First-principles data

| Crystal | System | Functional | Remark | S-for-Ti substitutional energy with μ(S) = E(H2S, gas) − E(H2, gas) and μ(Ti) = E(solid Ti) per atom [eV] | Segregation energy relative to the equivalent site 4.0 Å below the surface (negative if this site is favored) [eV] |
|---|---|---|---|---|---|
| Al3Ti(110) slab with one S atom substituted at the Ti site 1.3 Å below its Al-terminated surface | S relaxes off the site | RPBE on rescaled rev-vdW-DF2 geometries | the same calculation in rev-vdW-DF2 missed its lab check on pure metals; metastable, as the impurity lies lower away from the site | 1.45 | -0.46 |